zincblende GaP [F-43m], substitutional selenium impurity at the phosphorus site (SeP) by DD-RSH-CAM (remark: this method missed its lab check) => highest thermodynamically stable charge state 1 e, lowest stable charge state 0.00 e